ligand-exchange pathway from IrF<sub>6</sub> + In(CH<sub>3</sub>)<sub>3</sub> to Ir(CH<sub>3</sub>)F<sub>5</sub> + In(CH<sub>3</sub>)<sub>2</sub>F in the gas phase / PW6B95-D3(BJ)//ωB97X-D3(BJ) (remark: not checked against measurements; DFT didn't confirm the whole path; strong spin-orbit coupling is left out) / ΔH≠ at T = 298 K, quartet spin surface, step 2 of 2, relative to separated reactants: -116.0 kJ mol⁻¹
ligand-exchange pathway from ReCl<sub>5</sub> + Al(CH<sub>3</sub>)<sub>3</sub> to Re(CH<sub>3</sub>)Cl<sub>4</sub> + Al(CH<sub>3</sub>)<sub>2</sub>Cl in the gas phase / PBE0-D3(BJ)//ωB97X-D3(BJ) (remark: not checked against measurements; a far lower saddle may exist; strong spin-orbit coupling is left out) / enthalpy change from the isolated reactants to the transition state of step 2 of 2 on the S = 1 surface at 298 K: -66.9 kJ mol⁻¹
gas-phase reaction Ir(hfac)(CO)2 + HI → IrI(CO)2 + Hhfac, Hhfac: hexafluoroacetylacetone (enol), hfac: hexafluoroacetylacetonate / PW6B95-D3(BJ)//ωB97X-D3(BJ) (remark: the same calculation in ωB97M-V missed its lab check on activation energies; a far lower saddle may exist) / singlet TS enthalpy at 298 K with respect to the isolated reactants (step 1 of 2): 28.5 kJ mol⁻¹
gas-phase silylation Rh(hfac)(CO)2 + SiH2Cl2 → Rh(SiHCl2)(CO)2 + Hhfac, Hhfac: hexafluoroacetylacetone (enol), hfac: hexafluoroacetylacetonate / r²SCAN-D4//ωB97X-D3(BJ) (remark: not checked against measurements) / singlet TS enthalpy at 298 K with respect to the isolated reactants (step 2 of 2): 81.9 kJ mol⁻¹